hybrid DFT (HSE06) gives the (010) face of Ge2Se2SnTe [Cmc2_1] (9.1 Å film) a theoretical E_g (direct) of 1.168 eV.